Calculated properties

- Ni7Ti6 [R-3m]: r2SCAN density of states N(E) averaged over approximately E_F ± 0.4 eV 1.023 states/eV per atom
- Pt5SnP [P4/mmm], neutral Sn vacancy, 28-atom cell: r2SCAN+SOC density of states N(E) averaged over approximately E_F ± 0.4 eV 0.274 states/eV per atom
- Sn2Ag3NiPd2 [Pm], Li at the Pd position (LiPd) (site 2 of 2), 1 of 8 replaced: r2SCAN density of states N(E) averaged over approximately E_F ± 0.4 eV 0.433 states/eV per atom
- Sc4SnC2Se [P-6m2], neutral Sc vacancy (site 2 of 2), 32-atom cell: HISS (remark: doubtful: the average over energy may be far from the value at the Fermi level itself, and can even change the other way) density of states N(E) averaged over approximately E_F ± 0.4 eV 0.173 states/eV per atom
- Hf2TaMoSi2 [Pmc21]: r2SCAN+D3(BJ) density of states N(E) averaged over approximately E_F ± 0.4 eV 0.267 states/eV per atom
- IrTi4Zr [C2/m], Hf at the Ti position (HfTi) (13-fold site), 1 of 24 replaced: HISS density of states N(E) averaged over approximately E_F ± 0.4 eV 0.537 states/eV per atom
- La2ZrRh4Sb3 [P-4m2], Pb substituting for Sb (5-fold site), 1 in 9: HSE06 density of states N(E) averaged over approximately E_F ± 0.4 eV 0.483 states/eV per atom
- NiAuSb [F-43m], neutral missing Au atom (VAu), simulation box of 24 atoms: HSE06 density of states N(E) averaged over approximately E_F ± 0.4 eV 0.438 states/eV per atom
- AlIrTa [P-62m], neutral Ir antisite on the Al site (IrAl), simulation box of 27 atoms: rev-vdW-DF2 density of states N(E) averaged over approximately E_F ± 0.4 eV 0.442 states/eV per atom
- anti-CdI2-type Ti2O [P-3m1], N at the O position (NO), x_N = 25%: SOGGA (remark: doubtful: the average over energy may be far from the value at the Fermi level itself, and can even change the other way) density of states N(E) averaged over approximately E_F ± 0.4 eV 0.537 states/eV per atom
- Al4Cu2Ni3Pt [P3m1]: HSEsol density of states N(E) averaged over approximately E_F ± 0.4 eV 0.357 states/eV per atom
- Mg2Pd5Au5 [C2/m], neutral Mg vacancy, 36-atom cell: PBEsol density of states N(E) averaged over approximately E_F ± 0.4 eV 0.469 states/eV per atom
- Cd2MgSTe2 [Immm]: SCAN density of states N(E) averaged over approximately E_F ± 0.4 eV 0.199 states/eV per atom
- monoclinic BaIrO3 [C2/m], Sn substituting for Ir (site 2 of 4), 1 in 6: r2SCAN+rVV10 density of states N(E) averaged over approximately E_F ± 0.4 eV 0.326 states/eV per atom, degree of spin polarisation around E_F -38.50 %, total magnetization of the cell 2.999 μB, largest atomic spin magnetic moment 0.435 μB
- PtMo3S4Te4 [R3m]: LDA density of states N(E) averaged over approximately E_F ± 0.4 eV 0.371 states/eV per atom
- Ni2Fe3Mn [P4mm], Pt at the Ni position (PtNi) (next to 6 Fe, 4 Mn and 4 Ni), x_Pt = 12.5%: r2SCAN (remark: doubtful: it relaxed to a cell whose proportions differ from the given one's by over 8%) density of states N(E) averaged over approximately E_F ± 0.4 eV 0.732 states/eV per atom, degree of spin polarisation around E_F -63.15 %, total magnetization of the cell 56.86 μB, largest atomic spin magnetic moment 3.707 μB